According to r2SCAN, ordered Mg₀.₈Cd₀.₂Se (space group P3m1) has an elastic shear modulus of 17 GPa and a Young's modulus of elasticity of 45 GPa.

According to r2SCAN, CdLi₂SnTe₄ (space group I4̄) has a K0 of 25 GPa.

At the Boltzmann equation in r2SCAN+rVV10 level, BeSb₂Sn (space group I4̄2d) shows an off-diagonal fraction κOD/κL at 300 K (BTE, r2SCAN) of 0.40 %, a κL,max/κL,min at 300 K (r2SCAN, BTE) of 1.14, a worst-direction phonon thermal conductivity kph at 300 K (Boltzmann transport, r2SCAN) of 18.41 W/(m K), an average phonon linewidth-to-frequency ratio at 300 K from the Boltzmann transport equation with r2SCAN of 0.45 % and an average κ_lat (r2SCAN+vdW, 300 K) of 20.2 W/(m K).

According to r2SCAN with the gap of HSE06, with independent particles, trirutile magnesium tantalate has a maximum principal long-wavelength index of refraction of 2.16 and a WDD single-effective-oscillator energy Eo of 8.6 eV.